With r²SCAN+rVV10, we obtain for K2CaMgSb2 (space group P-4m2) an EFG tensor eigenvalue Vzz for K of -0.32 ×10²¹ V/m², an EFG asymmetry parameter η at the K site of 0.13, a magnitude of CQ(K) of 0.472 MHz, a highest K NQR frequency of 0.237 MHz, an EFG tensor eigenvalue Vzz for Ca of 0.50 ×10²¹ V/m² and an EFG asymmetry parameter η at the Ca site of 0.00.
Calculations on G-phase Ti6Co7Al16 with r²SCAN yield an EFG tensor eigenvalue Vzz for Ti of 4.16 ×10²¹ V/m², an EFG asymmetry parameter η at the Ti site of 0.00, a magnitude of CQ(Ti) of 24.8 MHz and a highest Ti NQR frequency of 5.32 MHz.